Th(SO4)(TeO3) (P21/c); r²SCAN + spin-orbit coupling; r²SCAN bandgap including SOC 4.71 eV
AsK2NaO4 (No. 11); r2SCAN meta-GGA; m*h,b 2.5 m_0; hole effective mass at 5° from [101] 9.5 m_0; hole effective mass at 19° from [10−1] 23 m_0
Ca6Sn2NS (Fm-3m), 119Sn Mössbauer spectrum; r²SCAN+rVV10; isomeric shift of Sn referred to CaSnO3 or SnO2 1.85 mm/s; Sn Mössbauer ΔEQ 0.00 mm/s
B2BaSe4 (No. 87); r2SCAN meta-GGA; electric field gradient asymmetry η at the selenium nucleus 0.54
Cu10InLa (No. 47); r2SCAN meta-GGA; volume-normalised absorption cross-section of a small spherical particle in water over 400–700 nm 20 μm²/μm³; volume-normalised absorption cross-section of a small spherical particle in water over 700–1350 nm 3.4 μm²/μm³
Cu5GaPt6 (No. 71); r2SCAN meta-GGA; worst-axis ρ0λ 10.4 ×10⁻¹⁶ Ω m²
C2Ga2TiV3 (No. 156); r2SCAN meta-GGA; unscreened Drude plasma frequency ħω_p 3.01 eV; minimum principal-axis bare plasma energy ħω_p,min 2.25 eV; lowest plasmon energy ħω_pl 18.06 eV; percentage of solar radiation absorbed by an opaque slab 47 %; VLT (10 nm film) 22 %; hyperbolic bandwidth 0.00 eV
La3Pt4Sb4 (No. 71); r2SCAN meta-GGA; worst-axis ρ0λ 124 ×10⁻¹⁶ Ω m²
Zr2PdAs2 (P63/mmc); r2SCAN meta-GGA; mean atoms-in-molecules (AIM) charge on Zr 1.64 e; mean atoms-in-molecules (AIM) charge on Pd -0.79 e; mean atoms-in-molecules (AIM) charge on As -1.25 e
C28H30MnN6O8S2 (No. 2); r²SCAN+rVV10; manganese electric field gradient (Vzz) -1.73 ×10²¹ V/m²; electric field gradient asymmetry η at the manganese nucleus 0.99; magnitude of e²qQ/h at the Mn site 13.8 MHz; highest nuclear quadrupole resonance frequency of manganese 3.67 MHz; sulfur electric field gradient (Vzz) 20.9 ×10²¹ V/m²; electric field gradient asymmetry η at the sulfur nucleus 0.07
Cl3Cs2O3Re (No. 62); r²SCAN+rVV10; elastic stiffness C44 7.0 GPa; elastic stiffness C55 10.7 GPa; elastic stiffness C66 7.3 GPa
Br5FRb2Re (No. 107); r²SCAN+rVV10; Rb 4p PDOS per atom integrated over occupied states 6.0; occupied Rb 4p band centre relative to the VBM -10.14 eV; Re 5d PDOS per atom integrated over occupied states 5.0; occupied Re 5d band centre relative to the VBM -2.98 eV; Br 4p PDOS per atom integrated over occupied states 5.4; occupied Br 4p band centre relative to the VBM -2.46 eV
Ga4La3Rh4 (No. 217); r2SCAN meta-GGA; optical dielectric constant (real part, 633 nm) 2.8; imaginary part of the dielectric constant at a wavelength of 633 nm 15
In9Pd4Sc11 (No. 65); r2SCAN meta-GGA; closest Sc–Pd contact distance 2.71 Å; closest Pd–In contact distance 2.93 Å; closest Sc–In contact distance 3.03 Å
Ca3In2Zn (No. 65); r2SCAN meta-GGA (remark: metallic, and in good metals electrons carry most of the heat); B/G 1.88; longitudinal sound velocity vL 3.87 km/s; transverse sound velocity 2.16 km/s; Debye sound velocity vD 2.41 km/s; Debye temperature (ΘD) 239 K; κL,min 0.51 W/m·K
AgPd4Se8 (No. 216); r2SCAN meta-GGA; V/N 23.0 Å^3/atom